Crystal	Space group	System	Theory	Largest local spin magnetic moment μ_spin [Bohr magnetons]
VSnSSe3	#6	2D form, 1-layer slab	HSE06+D3(BJ)	1.347
VH4O2I2	#12	-	AM05	2.749
V3O7	#59	-	r2SCAN+rVV10	0.635
MnPtS4	#10	-	LDA	2.793